DFT-r2SCAN run on NbNiRh₂ in R3̄m finished: average volume per atom = 14 Å3/atom
r2SCAN+rVV10 run on YZnAsO in P4/nmm finished: average volume per atom = 17 Å3/atom
DFT-HSE06 run on As₂FeK₃O₆ in P3̄m1 finished: average volume per atom = 16 Å3/atom
DFT-r2SCAN run on LaPt3Si in P4mm finished: average volume per atom = 19 Å3/atom